Computed values

Calculations on Ba5SrLa2In8 (I4/mmm) with GGA-PBEsol yield a DOS within ~0.4 eV of E<sub>F</sub> of 0.733 states/eV per atom. With mBEEF, we obtain for La<sub>4</sub>PdPt<sub>3</sub>Si<sub>4</sub> (No. 5) (+1% (001) biaxial strain) a DOS within ~0.4 eV of E<sub>F</sub> of 0.602 states/eV per atom. With rMS-RPBEl, we obtain for ScCo<sub>2</sub>C (No. 180) (+2.4% uniaxial strain parallel to [1-100]) a DOS within ~0.4 eV of E<sub>F</sub> of 0.838 states/eV per atom. Calculations on TaNbNi<sub>2</sub>Si<sub>2</sub> (No. 31) (at a pressure of 8 GPa) with r2SCAN+SOC yield a DOS within ~0.4 eV of E<sub>F</sub> of 0.546 states/eV per atom.